8H-ZnS, (10-10) slab, top layer Zn3S3, then Zn3S3, from the bulk band edges
functional: r²SCAN
E_vac − E_VBM: 6.5 eV
observed: ZnS (phase not stated): ionisation energy 7.5 eV